Computed values

When the gas-phase dissociative ionization e⁻ + cyclohexene → C6H9⁺ (SMILES [CH]1C=CCCC1) + H + 2 e⁻ is calculated with PBE0-D3(BJ)//ωB97X-D3(BJ), the thermochemical threshold energy at 0 K is 10.33 eV.